Q: What does LAK on r2SCAN geometries give for an O atom (bonded to 1 In and 3 Zn; 3.43 Å from the defect) at an O vacancy (charge 0; the missing O was bonded to 2 In and 2 Zn; nearest metals In at 1.5 Å, Zn at 2.3 Å, In at 2.3 Å, Zn at 3.3 Å and Ga at 3.4 Å) in low-density amorphous structure of InGaZnO4 at 5.24 grams per cubic centimetre (remark: such values missed their lab check; a learned potential made the glass)?
A: The NQCC C_Q for ¹⁷O is 3.36 MHz.